Q: What does HSE06 give for P substituting for S (site 5 of 6) in HgZn5S6 (P3m1) (1 in 24) (remark: doubtful)?
A: The net μ_spin per cell is 0.000 μB and the largest local spin magnetic moment μ_spin is 0.000 μB.

Task: estimate the r²SCAN result for a (100) surface slab of SrScHfPt2 (thickness ≈ 9 Å, Ni substituted for the outermost Pt).
Answer: total magnetic moment per atom 0.10 μB/atom

Q: What does r²SCAN give for a neutral Ca vacancy (12-fold site) in Ca3Au2Zn2Sb4 (P-3m1) (44-atom cell)?
A: The mean outward relaxation of the nearest neighbours around the defect is -0.013 Å and the maximum host-atom displacement is 0.172 Å.

Task: estimate the HISS+SOC result for a (010) slab of AgSbSe (Pnma) (6.4 Å thick layer).
Answer: calculated band gap 1.50 eV